* Mo(CH₂CHCH₂)₄ on CH₂CHCH₂/Mo(110) at a precoverage of 2.9 CH₂CHCH₂/nm², lateral cell area: 1.75 nm²: optB88-vdW//rev-vdW-DF2 (remark: the same calculation in rev-vdW-DF2 missed its lab check on clean surfaces; the layer rearranges into a higher form than its reference, and a lower one may exist; the search may have missed a lower arrangement of the layer) adsorption energy (negative values indicate binding) -1.13 eV
* SiH3 adsorbed on Si-terminated C54-TiSi2(111) precovered with 6.6 I per nm², 1.36 nm² cell: rev-vdW-DF2 (remark: the surface itself rearranges) net atoms-in-molecules (AIM) charge of the adsorbate -0.04 e, ΔΦ_ads 0.02 eV, highest-frequency harmonic mode of the adsorbate 2159 1/cm
* Mg diffusion along the coincidence interface of Cu(111) with N-terminated WC-type TaN(0001), 4:3 coincidence cell, rotation angle 30°, TaN strained by -0.6% and -0.6%: DFT (PBEsol) (remark: the same calculation in r2SCAN missed its lab check; an idealized interface) E(substitutional Mg) − E(most stable Mg state there) 0.00 eV, energy of the Mg–vacancy complex on Cu sites above the most stable Mg configuration there 0.25 eV
* amorphous oxide with a metal composition of In:Ga:Zn = 2:1:1, O atom (bonded to 2 In and 2 Zn; 3.79 Å from the defect) at an O vacancy with one H 2.1 Å away (charge -1; as H on metal; the missing O was bonded to 2 In and 1 Ga; the metals nearest to the vacant site are Ga at 1.5 Å, In at 1.7 Å, In at 2.3 Å, Ga at 3.8 Å and In at 3.9 Å): r2SCAN meta-GGA (remark: not checked against measurements; a learned potential made the glass; metals trap two of the electrons, and in HSE06 such forms are almost never as stable as charge +1; without the cell's charged background, about 0.2 eV higher per unit of positive charge; with the core hole its sign may differ) initial-state O 1s binding energy relative to the average for oxygen in the defect-free film -0.30 eV, initial-state O 1s core-level binding energy shift relative to the same atom in the defect-free structure 0.04 eV